HSE06 hybrid DFT run on one H substituting for O in amorphous In2O3, mean over sites, EF = Ec, versus ½O2 and ½H2 (remark: a learned potential made the glass; not checked against measurements) finished: E_form, charge state +1 = 2.40 eV
HSE06 (relaxed in HSE06) run on interstitial chlorine in amorphous indium gallium zinc oxide (In:Ga:Zn = 2:3:1), averaged across sites, EF at the CBM, relative to half the Cl2 energy (remark: a learned potential made the glass; not checked against measurements) finished: E_form, charge state -1 = -0.60 eV
optB88-vdW//rev-vdW-DF2 run on RuH2(PF3)/Ru(0001) adsorption system (remark: the same calculation in rev-vdW-DF2 missed its lab check) finished: formation energy (reference phases: Ru(s), HF(g), PH3(g), H2(g)) = -2.45 eV
rev-vdW-DF2 run on chain-C6 adsorbed on Ni-terminated δ-Ni2Si(100) (axes b < a < c), chain-C6: a chain of bare carbon atoms (remark: this method missed its lab check) finished: energy of formation from CH4(g) and H2(g) = 11.33 eV